Simulation summary

Formula	System	Method	Remark	Stable charge across the gap of orthorhombic Hf0.5Zr0.5O2 [e]
an O vacancy with added 2 F near the interface of orthorhombic Hf0.5Zr0.5O2(100) on amorphous SiO2	1.9 Å into the amorphous SiO2 from interface 1	DFT (r2SCAN)	one site in one model; shallow levels aren't counted	0.00